Calculated properties

formula	space group	case	method	²³Na quadrupolar coupling constant CQ [MHz]	Voronoi atomic spin population ρ [electrons]
wurtzite ZnO	P63mc	Cu on Zn's site next to Na on Zn's site, charge -1, spin 1/2, about Cs symmetry, nucleus: Na with 4 O at 2.18 to 2.22 Å, part of the defect, 3.11 Å from the atom with the most spin	hybrid DFT (HSE06)	-0.40	0.001